Calculated properties

## W2MoSiGe5 [C2]
DFT (PBEsol) results
average distance d<sub>avg</sub> from Si to the 10 nearest atoms: 2.686 Å
average distance d<sub>avg</sub> from Ge to the 10 nearest atoms: 2.702 Å